Calculations on holes in hexagonal InAuS₂ in P6₃/mmc with r2SCAN+SOC (remark: The undoped crystal's own electrons and holes change the coefficient by 10 μV/K or more up to 10¹⁸ per cm³ at 900 K, and the second set's often at heavier doping and lower temperature too. Those values hang on the gap, and on giving electrons and holes the same relaxation time. r2SCAN usually makes a gap too narrow. HSE06 gives these bands a gap of 1.82 eV) yield a peak relaxation-time-normalized power factor at room temperature of 40 ×10¹⁰ W/(m K² s), a peak relaxation-time-normalized power factor at 600 K of 78 ×10¹⁰ W/(m K² s) and a peak relaxation-time-normalized power factor at 900 K of 110 ×10¹⁰ W/(m K² s). Calculations on cubic PtCo₇ in Fm3̄m with PBEsol yield a spin-resolved e-ph coupling parameter λ (minority spin) of 1.01 and a spin-resolved λ_tr for the minority channel of 1.30. Calculations on ZnTiSiO5 in Cc with r2SCAN yield a stiffness matrix element C44 of 53.2 GPa, a stiffness matrix element C55 of 69.8 GPa, a stiffness matrix element C66 of 83.1 GPa, a stiffness matrix element C15 of 16.0 GPa, a stiffness matrix element C25 of -8.2 GPa and a stiffness matrix element C35 of -10.0 GPa. With r2SCAN, we obtain for cubic ErBa₂SbO₆ in Fm3̄m a static relative permittivity of 20.5. Calculations on electrons in CaHgSn in P63mc with r2SCAN+SOC (remark: The undoped crystal's own electrons and holes change the coefficient by 10 μV/K or more up to 10²¹ per cm³ at 300 K, up to 10²¹ at 600 K and up to 10²¹ at 900 K, and the second set's often at heavier doping and lower temperature too. Those values hang on the overlap, and on giving electrons and holes the same relaxation time. r2SCAN can close a real gap. HSE06 gives these bands no gap) yield a Seebeck coefficient at room temperature and a carrier concentration of 1e+18 cm⁻³ of -43 μV K⁻¹, a Seebeck coefficient at room temperature and a carrier concentration of 1e+19 cm⁻³ of -44 μV K⁻¹, a Seebeck coefficient at room temperature and a carrier concentration of 1e+20 cm⁻³ of -51 μV K⁻¹ and a Seebeck coefficient at room temperature and a carrier concentration of 1e+21 cm⁻³ of -40 μV K⁻¹. Calculations on electrons in SiB3 in Imma with HSE06+SOC yield a Seebeck coefficient at room temperature and a carrier concentration of 1e+18 cm⁻³ of -519 μV K⁻¹, a Seebeck coefficient at room temperature and a carrier concentration of 1e+19 cm⁻³ of -323 μV K⁻¹, a Seebeck coefficient at room temperature and a carrier concentration of 1e+20 cm⁻³ of -148 μV K⁻¹ and a Seebeck coefficient at room temperature and a carrier concentration of 1e+21 cm⁻³ of -34 μV K⁻¹. Calculations on cubic IrCo₇ in Fm3̄m with PBEsol yield a room-temperature resistivity of 14.0 μΩ cm. With r2SCAN and r2SCAN+rVV10, we obtain for Cd2TeS in R3m a frequency of the highest polar LO mode of 288 1/cm. With r2SCAN, we obtain for monoclinic ZnAg₂SiO₄ in Pc a largest longitudinal component of the piezoelectric stress tensor in any direction of 0.57 C m⁻², a longitudinal piezoelectric d constant maximised over direction of 16.6 pC/N, a maximum shear piezoelectric coefficient d of 26.7 pC/N, a magnitude of the hydrostatic piezoelectric coefficient d_h of 1.5 pC/N, an effective g_33 along the optimum direction of 164 mV m/N and a highest thickness coupling coefficient k_t² of 2.5 %. With r2SCAN+U, we obtain for trigonal lithium hexafluoromanganate(IV) (Li₂MnF₆) in P3̄m1 a one-dimensional rms displacement of Li atoms at 0 K of 0.093 Å, a one-dimensional rms displacement of Mn atoms at 0 K of 0.038 Å and a one-dimensional rms displacement of F atoms at 0 K of 0.061 Å. With HSE06, we obtain for monoclinic Co₂AsO₄Cl in P2₁/m an electronic dielectric constant of 3.44, a real part of the refractive index of 1.85, a birefringence of 0.062, a sub-bandgap reflectance of 0.090 and an α_el of 12.1 Å³ per formula unit. Calculations on orthorhombic GdNa₂Cl₅ in Pnma with r2SCAN yield a net magnetic moment μ of 0.88 μB/atom. Calculations on monoclinic TiNaKO₃ in C2/c with r2SCAN yield a mean onsite force constant of the potassium atoms of 38 N/m, a mean onsite force constant of the sodium atoms of 78 N/m, a mean onsite force constant of the titanium atoms of 492 N/m and a mean onsite force constant of the oxygen atoms of 198 N/m. Calculations on hexagonal PbCs₆S₄ in P6₃mc with r2SCAN+rVV10 yield an average frequency weighted by the Cs partial VDOS of 55 1/cm, an average frequency weighted by the Pb partial VDOS of 72 1/cm and an average frequency weighted by the S partial VDOS of 142 1/cm. With r2SCAN+U, we obtain for orthorhombic NiMgGeO₄ in Imma (evaluated at temperature T = 600 K) an upper cut-off frequency enclosing 50% of the integrated spectral thermal conductivity κ(ω) of 90 1/cm and an upper cut-off frequency enclosing 90% of the integrated spectral thermal conductivity κ(ω) of 213 1/cm. Calculations on orthorhombic FeZnMg₁₄O₁₆ in Pmmm with r2SCAN+U and HSE06 yield a frequency of the strongest IR mode of 385 1/cm, an I_IR of the strongest band of 5072 km/mol, a combined IR intensity of all vibrational modes of 19315 km/mol and a frequency of the highest polar LO mode of 706 1/cm.